First-principles data

carborundum [P6_3mc, #186], titanium on the silicon sublattice at the Si core of a basal 90° Shockley partial, 4H polytype, Burgers vector 1/3⟨1-100⟩, line along ⟨11-20⟩, glide plane (0001), core structure: glide set, with the double-period reconstruction, one defect per 12.3 Å of line by r2SCAN -> shortest bond length of Ti at the dislocation core in the 0 charge state 2.04 Å, Löwdin Q(Ti), core site, charge state 0 1.20 e, distance r from the core center, most stable site, charge state 0 2.0 Å, percentage excess in Voronoi volume, in the pristine core, at its preferred site in charge state 0 8.1 %
O2 adsorbed on α-cristobalite SiO2(101) with 2.4 × 10¹⁴ OSiMe3 and 2.4 × 10¹⁴ OH per cm², coverage 0.61 per nm², intact by HSE06-D3//r²SCAN+rVV10 (remark: not checked against measurements; one of several forms of this termination; at best metastable, as a reacted form is lower in r2SCAN+rVV10) -> E_ads (negative for stable adsorption) -0.16 eV